Calculated properties

rhombohedral TiHf2N2 in R-3m, No. 166 was studied in PBEsol, where its room-temperature resistivity equals 72.8 uOhm cm. Within DD-RSH-CAM, tetragonal CdK2GeS4 in I-4, No. 82 is found to have a computed band gap Eg of 4.25 eV.